Simulation summary

formula; case; functional; remark; result
a-Si₃N₄ surface bearing 4.3 NH₂ groups and 4.3 NH groups per nm²; "reaction N-H* + MoCp2H2 → N-MoH(C5H5)2* + H2 (MoCp2H2 = bis(cyclopentadienyl)dihydridomolybdenum) at a full inhibitor layer of acetylacetone (enol) (bound by Hacac + NH2* → C5H7O2* + NH3; 3.4 per nm²), 1.16 nm² of surface per supercell"; HSE06-D3(BJ)//r2SCAN+rVV10; "not checked against measurements; from a constrained structure, not a true saddle; its edge-sharing tetrahedra may be unusually reactive; its electronic state is in doubt; one patch of a glass that a learned potential made; the slab has a lower form"; "transition-state energy (relative to the separated reactants) 6.05 eV; activation barrier (from the adsorbed state) 6.75 eV; shift of the transition-state energy by the inhibitor (inhibited less uninhibited surface, each at its best site) 4.23 eV"
α-cristobalite SiO₂(101) at a single-silanol coverage of 4.9 groups/nm²; "etch step (*O)3ZrF + HF(g) → (*O)2ZrF2···*OH (HF adding across the Zr-O back bond; Zr in place of the reacting Si atom), simulation box with 1.63 nm² in-plane area"; HSE06-D3(BJ)//r2SCAN+rVV10 with a CCSD(T) cluster correction; "r2SCAN+rVV10 missed its lab check on barriers; a lower path may exist"; "transition-state energy (relative to the separated reactants) -0.34 eV; reverse barrier 0.46 eV"
amorphous Al2O3 with 7.2 OH per nm²; "reaction [C4H9O3P]H* + MoF6 → [C4H9O3P]MoF5* + HF at a full inhibitor layer of butylphosphonic acid (bound by BuPO3H2 + OH* → PC4H10O3* + H2O; 5.4 per nm²), less one molecule per cell,, 1.11 nm² cell"; optB88-vdW//r2SCAN+rVV10; "not checked against measurements; from a constrained structure, not a true saddle; one patch of a glass that a learned potential made; the reference layer relaxed to a lower form; the slab has a lower form"; "transition-state energy (relative to the separated reactants) -0.31 eV; activation barrier (from the adsorbed state) 0.58 eV"
bare ruthenium(0001); "reaction Ti(NMe2)4 → Ti(NMe2)3* + NMe2* (Ti(NMe2)4 = tetrakis(dimethylamido)titanium) at a full inhibitor layer of bis(dimethylamino)dimethylsilane (bound by SiMe2(NMe2)2 → SiC6H17N2* + ½ H2; 1.9 per nm²), less one molecule per cell,, 1.57 nm² of surface per supercell"; optB88-vdW//r2SCAN+rVV10; "not checked against measurements; the inhibitors move aside, over an unknown barrier; the top may be a constrained point on the way into the layer"; "transition-state energy (relative to the separated reactants) -0.16 eV; shift of the transition-state energy by the inhibitor (inhibited less uninhibited surface, each at its best site) 2.12 eV"
amorphous HfO₂ with 6.7 OH/nm²; "reaction [C4H10O3P]H* + Hf(MeCp)2Me(OMe) → [C4H10O3P]Hf(MeCp)2(OMe)* + CH4 (Hf(MeCp)2Me(OMe) = methoxo(methyl)bis(methylcyclopentadienyl)hafnium) at a full inhibitor layer of butylphosphonic acid (bound by BuPO3H2 + OH* → PC4H10O3* + H2O; 3.3 per nm²), 1.19 nm² of surface per supercell"; rev-vdW-DF2//r2SCAN+rVV10; "not checked against measurements; one patch of a glass that a learned potential made"; "transition-state energy (relative to the separated reactants) 0.20 eV; activation barrier (from the adsorbed state) 1.01 eV"
bare tungsten(110); reaction Mo(C6H6)2 → C12H11Mo* + H* (by C-H scission), 1.13 nm² of surface per supercell; r2SCAN+rVV10; "this method missed its lab check on barriers; a structure isn't fully relaxed; crowded by its periodic images"; transition-state energy (relative to the separated reactants) -3.85 eV
bare copper(111); "reaction [C5H7O2]* + HfCp(NMe2)3 → NMe2* + [C5H7O2]Hf(C5H5)(NMe2)2* (HfCp(NMe2)3 = (cyclopentadienyl)tris(dimethylamido)hafnium) at a full inhibitor layer of acetylacetone (enol) (bound by Hacac → C5H7O2* + ½ H2; 2.7 per nm²), 1.48 nm² of surface per supercell"; rev-vdW-DF2//r2SCAN+rVV10; "not checked against measurements; an unconfirmed saddle"; "transition-state energy (relative to the separated reactants) 1.02 eV; activation barrier (from the adsorbed state) 1.63 eV"